Calculated properties

rev-vdW-DF2//r²SCAN+rVV10 gives the reaction OH(surface) + HF(g) → F(surface) + H2O(g) on AlN(10-10), with one OH on each top Al and one H on each top N, after replacing 2.2 OH per nm² by F (0.93 nm² slab cell) (remark: not checked against measurements; the starting surface has a lower form) an average ΔE of reaction over the coverage range from zero to the present coverage of -0.42 eV and a ΔE_r averaged over the coverage interval starting at 1.1 nm⁻² and ending at this coverage of -0.44 eV.

RPBE//r²SCAN+rVV10 gives the reaction O-SiMe2(NMe2)* + iPrOH → O-SiMe2(OiPr)* + HNMe2 (co-reactant's ligand exchange; following O-H* + SiMe2(NMe2)2 → O-SiMe2(NMe2)* + HNMe2; the grafted Si is bonded to one O of the surface) on α-cristobalite SiO2(101) surface with a single-silanol density of 4.9 nm⁻² (in-plane supercell area 1.63 nm²) (remark: r2SCAN+rVV10 missed its lab check on barriers; a higher saddle may lie on the way) an E_a from the adsorbed state of 1.67 eV, an E_TS relative to separated reactants of 1.48 eV and a reverse reaction barrier relative to the adsorbed product state of 1.76 eV.

r²SCAN+rVV10 gives tetragonal (P42/nmc) ZrO2 with Ga on 3.12% of the cation sites and F on 1.56% of the anion sites (stress-free, one quasi-random Zr31GaO63F cell) a mean Bader charge on Ga atoms of 2.00 e, a mean Bader charge on Zr atoms of 2.70 e, a mean Bader charge on O atoms of -1.35 e and a mean Bader charge on F atoms of -0.82 e.

r²SCAN with semicore states predicts that an In atom (bonded to 7 O at 2.18 to 2.42 Å) in In2O3 (amorphous) (quenched sample no. 1, free of defects) (remark: such values missed their lab check, which had only other elements; a learned potential made the glass) has a ¹¹⁵In NQCC (C_Q) of -147 MHz.

rev-vdW-DF2 gives CH2C(C)O on Mo(110) a sum of net atomic Bader charges over the adsorbate of -1.63 e, an adsorbate-induced work function change, one adsorbate per 1.12 nm² of -0.10 eV and a highest harmonic wavenumber of the adsorbate of 3097 cm^-1.

harmonic transition-state theory on r²SCAN+rVV10//rev-vdW-DF2 gives the reaction Ti(N(CH3)2)2* → Ti(CH3NCH2)(N(CH3)2)* + H* on Al-terminated Al3Ti(110) (remark: the same calculation in rev-vdW-DF2 missed its lab check on barriers; may include the slab's own magnetism; the program warned about an electronic state; the barrier may be too low, as DFT didn't follow the whole path) a base-10 logarithm of the per-site reverse rate constant in s⁻¹ at 300 °C and unit coverages of 9.1.

r²SCAN predicts that Te-substituted Pca2₁ Hf0.5Zr0.5O2, 12.5% of cation sites (σ = 0, Hf14Zr14Te4O64 SQS (one configuration), monodomain, direction 1 = longest axis, direction 3 = +P defined from the fluorite structure) (remark: not checked against measurements) has a piezoelectric coefficient d31 of -4.5 pm/V, a piezoelectric coefficient d32 of -1.1 pm/V, a piezoelectric coefficient d15 of -5.7 pm/V and a piezoelectric coefficient d24 of 7.8 pm/V.

transition-state theory on r²SCAN+rVV10 with rev-vdW-DF2's prefactor gives an adsorbed P monomer on clean θ-TaN(0001) (Ta-terminated) (remark: this method missed its lab check on barriers; the slab's magnetism may be an artefact) a Γ_hop per path in the easiest direction at 25 °C of 86 s⁻¹, a Γ_hop per path in the easiest direction at 100 °C of 13000 s⁻¹, a Γ_hop per path in the easiest direction at 250 °C of 3.7e+06 s⁻¹ and a Γ_hop per path in the easiest direction at 400 °C of 8.8e+07 s⁻¹.

optB88-vdW//r²SCAN+rVV10 gives the reaction N-H* + BCl3 → N-BCl2* + HCl on a-Si3N4 with 4.3 NH2/nm² and 4.3 NH/nm² (in-plane cell area 1.16 nm²) (remark: r2SCAN+rVV10 missed its lab check on barriers; its edge-sharing tetrahedra may be unusually reactive; one patch of a glass that a learned potential made; the slab has a lower form) an E_TS relative to the separated reactants of -1.25 eV.

r²SCAN-D4//PBE0-D3(BJ) gives the gas-phase reaction SiF(OH)3 → SiF(OH)2 + OH (remark: not checked against measurements) a reaction enthalpy for bond cleavage at 298 K of 549.3 kJ mol⁻¹.

RPBE//rev-vdW-DF2 predicts that the reaction C2H6* → 2 CH3* on Ru(0001) (remark: not checked against measurements) has a ΔE_rxn (species adsorbed separately) of 0.09 eV.

r²SCAN + a Boltzmann size-effect model gives beta′-AgZn in Pm-3m ((110) top surface, current along [001], single crystal with fully diffuse surfaces) (remark: not checked against measurements; its bulk resistivity comes from a calculation that missed its lab check) an electrical resistivity as a 5 nm thin film at 295 K of 10.2 μΩ·cm, an electrical resistivity as a 10 nm thin film at 295 K of 8.13 μΩ·cm and an electrical resistivity as a 20 nm thin film at 295 K of 6.86 μΩ·cm.

ωB97M-V//ωB97X-D3(BJ) predicts that Zn(NH2)⁺ formation from gas-phase ZnCl(NH2) (e⁻ + ZnCl(NH2) → Zn(NH2)⁺ + Cl + 2e⁻) (remark: not checked against measurements) has a thermodynamic threshold energy at 0 K of 12.59 eV.

RPBE//rev-vdW-DF2 predicts that the surface reaction MoH(ads) → Mo(ads) + H(ads) on Si-terminated Mo5Si3(110) (remark: the saddle has no imaginary mode on a rigid slab; DFT didn't follow the whole path; the top lies below the separated reactants or products) has an activation energy (E_a) relative to the adsorbed reactant state of 0.02 eV.

r²SCAN gives an extra Si atom in amorphous Ti35Al15N50 (relaxed from the largest voids, mean over sites) (remark: not checked against measurements; a learned potential made the glass) a solution energy relative to bulk Si of 0.75 eV.

PBE0-D3(BJ)//ωB97X-D3(BJ) gives the pre-reaction adduct for gas-phase formation of MoH(O)2Br and SiBr(NH2)3 from MoO2Br2 and SiH(NH2)3 (singlet; second reactant: a molecular model of a hydride on nitride; surface modeled: silicon nitride) (remark: not checked against measurements) a H − H(separated reactants) at 298 K of -66.9 kJ mol⁻¹.

rev-vdW-DF2 predicts that Mo (isolated adatom) on HfO2 (monoclinic, bare (-111) face) (no reaction with the surface) (remark: the same calculation in r2SCAN+rVV10 missed its lab check; rests on an intact structure that is metastable against reacting with the surface) has an E_b = E_slab + E_atom − E_slab+atom of 1.43 eV.

LAK gives the Ta site occupied by Al in a stack of amorphous HfO2 between two TaN(001) contacts (electrode surface layer at interface 1, local coordination 5×N + 1×O, areal concentration 8.0×10¹³ cm⁻²) (remark: one site in one model; only its sign was checked against measurements) a ΔΦ_B,n (> 0 when the effective work function increases) of -0.05 eV.

CCSD(T)//ωB97X-D3(BJ) predicts that the PbOCl + Cl⁻ channel of DEA to gaseous PbOCl2 (remark: not checked against measurements) has a thermodynamic threshold energy at 0 K of -1.78 eV.

LDA on r²SCAN+rVV10 geometries gives a free-standing (001) film of 6 cation layers cut from polar orthorhombic (Pca21) ZrO2 (polar axis c, with 2 × (F⁻ added on the positive face and O replaced by F on the negative face) per 27 Å² cell, faces named by its polarization as cut) (remark: not checked against measurements) a relative energy of the parent bulk polymorph, referenced to bulk monoclinic P21/c of 40.1 meV per cation.

ωB97M-V//ωB97X-D3(BJ) gives dissociative electron ionisation of an isolated GeH2(CO) molecule giving neutral GeH(CO), H⁺ and 2 outgoing electrons (remark: not checked against measurements) a thermodynamic threshold energy at 0 K of 16.19 eV.

LDA gives polar orthorhombic (Pca21) ZrO2 with La on 6.25% of the cation sites and compensating vacancies on 1.56% of the O sites, with the dopants filling adjacent cation planes in turn, normal to the polar phase's c axis (stress-free, Zr30La2O63 cell, uniform polarization reversal with oxygen crossing the cation planes, through Pbcm) (remark: the same calculation in r2SCAN+rVV10 missed its lab check; real films switch at far lower fields) a theoretical intrinsic coercivity from the steepest slope of the polarization-reversal path, forward of 13.5 MV/cm and an E_c (intrinsic, max. path slope, backward) of 14.5 MV/cm.

ωB97M-V without VV10//ωB97X-D3(BJ) gives gaseous ZnCl(OCH2CF3) (name: chloro(2,2,2-trifluoroethoxo)zinc) (remark: not checked against measurements) an electronic contribution to the mean static polarizability of 9.91 Å³.

DD-PBE0 predicts that oxygen vacancy in amorphous InGaZnO4 (cooling rate 270 K/ps) (model 8 (168 atoms/cell), Fermi level at E_C, reservoir ½O2) (remark: a learned potential made the glass; not checked against measurements) has a defect formation energy at the lowest-energy site, q = 0 of 2.50 eV.